Simulation summary

brannerite-type zinc metavanadate [C2/m, #12], aluminum on the zinc site (Al(Zn)) / r2SCAN with HSE06 band edges (remark: further charges may be stable) / trap level E_t − E_v (+1/0): 3.12 eV / trap depth E_c − E_t (+1/0): 0.70 eV
tetragonal Sr2CaBN3 [P4/mmm, #123], nitrogen on the boron site (N(B)), growth conditions giving the lowest defect formation energy / r2SCAN with HSE06 band edges (remark: further charges may be stable) / formation energy at the VBM for charge state 0: 1.79 eV / formation energy at the VBM for charge state -1: 3.18 eV / formation energy at the VBM for charge state -2: 4.89 eV
orthorhombic Sb2SeS2(100) slab [Pnma, #62], outermost layer S, subsurface SbS, from the bulk band edges / hybrid DFT (HSE06) / conduction band minimum below the vacuum level: 4.39 eV
orthorhombic Ba2Nb2TeO10 [Pbca, #61], barium diffusing interstitially, ion charge: 2, path: the easiest that leads in all three directions / r2SCAN on a learned potential's paths / E_m (3D): 4.12 eV